Formula	Space group	Functional	Result
Rb$_4$AgNp$_3$O$_{12}$	#229	r²SCAN+U	mean net atomic charge of Rb from Bader analysis 0.86 e; mean net atomic charge of Ag from Bader analysis 0.93 e; mean net atomic charge of Np from Bader analysis 2.82 e; mean net atomic charge of O from Bader analysis -1.07 e
Y$_8$P$_3$SeS$_4$	#166	r2SCAN meta-GGA	mean net atomic charge of Y from Bader analysis 1.78 e; mean net atomic charge of P from Bader analysis -2.06 e; mean net atomic charge of Se from Bader analysis -1.55 e; mean net atomic charge of S from Bader analysis -1.63 e
Fr2YAgF6	Fm-3m	r2SCAN meta-GGA	mean net atomic charge of Fr from Bader analysis 0.93 e; mean net atomic charge of Ag from Bader analysis 0.79 e; mean net atomic charge of Y from Bader analysis 2.35 e; mean net atomic charge of F from Bader analysis -0.83 e
BaZnNiF$_7$	#14	r²SCAN+U	mean net atomic charge of Ba from Bader analysis 1.77 e; mean net atomic charge of Zn from Bader analysis 1.53 e; mean net atomic charge of Ni from Bader analysis 1.74 e; mean net atomic charge of F from Bader analysis -0.72 e
C$_6$H$_{14}$I$_4$N$_2$O$_2$Zn	#2	r²SCAN+rVV10	mean net atomic charge of N from Bader analysis -1.18 e; mean net atomic charge of H from Bader analysis 0.41 e; mean net atomic charge of Zn from Bader analysis 0.80 e; mean net atomic charge of C from Bader analysis 0.09 e; mean net atomic charge of O from Bader analysis -1.23 e; mean net atomic charge of I from Bader analysis -0.57 e
V$_2$CrB$_2$	#127	r2SCAN meta-GGA	mean net atomic charge of V from Bader analysis 1.11 e; mean net atomic charge of Cr from Bader analysis 0.28 e; mean net atomic charge of B from Bader analysis -1.25 e
Y$_2$In$_3$Ge$_3$	#47	r2SCAN meta-GGA	mean net atomic charge of Y from Bader analysis 1.56 e; mean net atomic charge of In from Bader analysis -0.21 e; mean net atomic charge of Ge from Bader analysis -0.83 e
Ni21Zn2B20	I4/mmm	r2SCAN meta-GGA	mean net atomic charge of Ni from Bader analysis 0.21 e; mean net atomic charge of Zn from Bader analysis 0.39 e; mean net atomic charge of B from Bader analysis -0.26 e
CsCoCrF$_6$	#12	r²SCAN+U	mean net atomic charge of Cs from Bader analysis 0.95 e; mean net atomic charge of Co from Bader analysis 1.57 e; mean net atomic charge of Cr from Bader analysis 2.07 e; mean net atomic charge of F from Bader analysis -0.76 e
Ba2Nb2O7	Cmc21	r2SCAN meta-GGA	mean net atomic charge of Ba from Bader analysis 1.62 e; mean net atomic charge of Nb from Bader analysis 2.79 e; mean net atomic charge of O from Bader analysis -1.26 e
BaSr$_3$Ca$_2$	#63	r2SCAN meta-GGA	mean net atomic charge of Ba from Bader analysis 0.33 e; mean net atomic charge of Sr from Bader analysis 0.27 e; mean net atomic charge of Ca from Bader analysis -0.45 e
BaCa$_2$Te$_3$	#164	r²SCAN+rVV10	mean net atomic charge of Ba from Bader analysis 1.38 e; mean net atomic charge of Ca from Bader analysis 1.49 e; mean net atomic charge of Te from Bader analysis -1.45 e
La7Rh2Te2	Cm	r2SCAN meta-GGA	mean net atomic charge of La from Bader analysis 0.99 e; mean net atomic charge of Rh from Bader analysis -2.05 e; mean net atomic charge of Te from Bader analysis -1.42 e
CaLa$_2$Au$_8$	#12	r2SCAN meta-GGA	mean net atomic charge of Ca from Bader analysis 1.52 e; mean net atomic charge of La from Bader analysis 1.70 e; mean net atomic charge of Au from Bader analysis -0.62 e
Nd$_3$Tl	#221	r2SCAN meta-GGA	mean net atomic charge of Nd from Bader analysis 0.63 e; mean net atomic charge of Tl from Bader analysis -1.90 e
Sr$_3$PbTe$_4$	#47	r²SCAN+rVV10	mean net atomic charge of Sr from Bader analysis 1.48 e; mean net atomic charge of Pb from Bader analysis 0.82 e; mean net atomic charge of Te from Bader analysis -1.32 e